Calculated properties

| compound | space group | method | magnetization M [μ_B/atom] |
|---|---|---|---|
| Ta6GeBi | Pmma | r2SCAN meta-GGA | 0.00 |
| VPd2Au | I4/mmm | r2SCAN meta-GGA | 0.00 |
| Ni2ZrO4 | P-4m2 | r²SCAN+U | 0.00 |
| MgCa2O3 | P2_1/m | r2SCAN meta-GGA | 0.00 |
| Fe3W | Cmcm | r2SCAN meta-GGA | 1.54 |
| NbRhF8 | R-3m | r²SCAN+rVV10 | 0.00 |
| Pt8CrO32S7 | P-4 | r2SCAN meta-GGA | 0.00 |
| B17C5 | C2 | r2SCAN meta-GGA | 0.00 |
| TiMg3ScSb4 | Cmc2_1 | r²SCAN+rVV10 | 0.00 |
| Rh3Ru4Co | P-6m2 | r2SCAN meta-GGA | 0.00 |
| TaSr3O5 | R3 | r2SCAN meta-GGA | 0.00 |
| Ta3CoLi2S7 | Pm | r²SCAN+rVV10 | 0.00 |